First-principles data

[DFT-LDA] Ga2Li3 (space group R-3m, rhombohedral) (remark: doubtful: it includes the strain energy of another functional's geometry): formation energy from the elements = -0.37 eV/atom
[SevenNet-l3i5+D3(BJ) (machine-learned potential)] Sn3MgO4 (space group Pmm2, orthorhombic), atomically thin sheet, 1 monolayer: formation energy from the elements = -1.50 eV/atom
[PET-OMat-S (machine-learned potential)] In4AsP3 (space group Cm): formation energy from the elements = -0.22 eV/atom
[SevenNet-l3i5 (machine-learned potential)] Ti6CN5 (space group P2/m, monoclinic): formation energy from the elements = -1.65 eV/atom
[r2SCAN meta-GGA] AgNa3Ge2S6 (space group P1, triclinic): formation energy from the elements = -0.81 eV/atom
[r2SCAN meta-GGA] YAlSc4In2N8 (space group C2/m): formation energy from the elements = -1.42 eV/atom
[DFT (PBE)] SnCs2Br2I4 (space group I4/mmm, tetragonal): formation energy from the elements = -1.15 eV/atom
[RPBE] CeZr3O8 (space group Pm-3m) (remark: doubtful: it includes the strain energy of another functional's geometry): formation energy from the elements = -3.14 eV/atom
[r2SCAN meta-GGA] cubic In2Ge2O7: formation energy from the elements = -1.84 eV/atom
[PW91] Al4CuPt3 (space group R3, rhombohedral) (remark: doubtful: it includes the strain energy of another functional's geometry): formation energy from the elements = -0.86 eV/atom
[r2SCAN meta-GGA] CdZn3Mg2O6 (space group Cm, monoclinic): formation energy from the elements = -1.98 eV/atom
[DFT-LDA] SnHf4GeSi2O16 (space group P-4m2, tetragonal) (remark: doubtful: it includes the strain energy of another functional's geometry): formation energy from the elements = -3.14 eV/atom
[DFT (PBEsol)] NiCo2Si6 (space group Immm, orthorhombic) (remark: doubtful: it includes the strain energy of another functional's geometry): formation energy from the elements = -0.55 eV/atom
[DFT (PBE)] α-NaS (space group P-62m, hexagonal): formation energy from the elements = -0.98 eV/atom; vs measured: formation enthalpy -397 kJ/mol for Na2S2 (298 K)
[DFT-LDA] ZrMgO3 (space group R-3, rhombohedral): formation energy from the elements = -3.52 eV/atom
[PET-OMat-S (machine-learned potential)] NiAuSb2 (space group P-3m1, trigonal): formation energy from the elements = -0.18 eV/atom